amorphous In-Ga-Zn-O (In:Ga:Zn = 1:4:1), Ga atom (neighbours O at 1.87, 1.87, 1.89, 2.00 and 2.26 Å; nearest metal Ga at 3.09 Å; 4.48 Å from the defect) at an O vacancy with one H 2.3 Å away (charge 0; as H on metal; the missing O was bonded to 1 In and 2 Ga; the metals nearest to the vacant site are Ga at 1.7 Å, Ga at 2.0 Å, In at 2.2 Å, Zn at 3.1 Å and Ga at 3.2 Å)
functional: HSE06 on r2SCAN geometries
remark: not checked against measurements; a learned potential made the glass; this method's Ga and In couplings were 30 to 70% too small in two measured radicals; the isotropic part lacks core polarization; this form is never the stable one in HSE06
⁶⁹Ga isotropic hyperfine coupling constant: 83.0 MHz
⁶⁹Ga principal HFCC (smallest in magnitude): 80.7 MHz
intermediate-magnitude ⁶⁹Ga A-tensor principal component: 81.2 MHz
⁶⁹Ga hyperfine coupling Azz (largest-magnitude principal value): 87.2 MHz

amorphous InGaZnO4 quenched at 3 K/ps, Ga atom (neighbours O at 1.84, 1.84 and 1.87 Å; H at 1.62 Å; nearest metal Ga at 3.01 Å; 1.62 Å from the defect) at an O vacancy holding one H (charge 0; as H on metal; the missing O was bonded to 1 In, 1 Ga and 2 Zn; nearest metals Ga at 2.0 Å, In at 2.1 Å, Zn at 2.1 Å, Ga at 2.9 Å and Zn at 3.3 Å)
functional: HSE06 on r2SCAN geometries
remark: not checked against measurements; a learned potential made the glass; this method's Ga and In couplings were 30 to 70% too small in two measured radicals; the isotropic part lacks core polarization; this form is never the stable one in HSE06
⁶⁹Ga isotropic hyperfine coupling constant: 137 MHz
⁶⁹Ga principal HFCC (smallest in magnitude): 130 MHz
intermediate-magnitude ⁶⁹Ga A-tensor principal component: 131 MHz
⁶⁹Ga hyperfine coupling Azz (largest-magnitude principal value): 149 MHz

amorphous Ga-Zn oxide (Ga:Zn = 1:5), Ga atom (neighbours O at 1.81, 1.82, 1.86 and 1.88 Å; nearest metal Zn at 2.87 Å; 4.73 Å from the defect) at an O vacancy holding one H (charge 0; as H on metal; the missing O was bonded to 1 Ga and 2 Zn; nearest metals Ga at 1.8 Å, Zn at 1.9 Å, Zn at 1.9 Å, Zn at 3.2 Å and Zn at 3.3 Å)
functional: DFT (r2SCAN)
remark: not checked against measurements; a learned potential made the glass; it may ionize in a larger cell; this method's Ga and In couplings were 30 to 70% too small in two measured radicals; the isotropic part lacks core polarization; this form is never the stable one in HSE06
⁶⁹Ga isotropic hyperfine coupling constant: 48.6 MHz
⁶⁹Ga principal HFCC (smallest in magnitude): 46.8 MHz
intermediate-magnitude ⁶⁹Ga A-tensor principal component: 47.3 MHz
⁶⁹Ga hyperfine coupling Azz (largest-magnitude principal value): 51.6 MHz

amorphous oxide of Ga and Zn in the atomic ratio 5:1, Ga atom (neighbours O at 1.82, 1.86 and 1.88 Å; nearest metal Ga at 2.67 Å; 2.57 Å from the defect) with the most spin in its sphere at an O vacancy holding one H (charge 0; as H on metal; the missing O was bonded to 2 Ga and 1 Zn; nearest metals Ga at 1.8 Å, Zn at 2.0 Å, Ga at 2.2 Å, Ga at 2.6 Å and Ga at 2.8 Å)
functional: LAK on r2SCAN geometries
remark: not checked against measurements; a learned potential made the glass; it may ionize in a larger cell; the isotropic part lacks core polarization; this form is never the stable one in HSE06
⁶⁹Ga isotropic hyperfine coupling constant: 1791 MHz
⁶⁹Ga principal HFCC (smallest in magnitude): 1725 MHz
intermediate-magnitude ⁶⁹Ga A-tensor principal component: 1727 MHz
⁶⁹Ga hyperfine coupling Azz (largest-magnitude principal value): 1920 MHz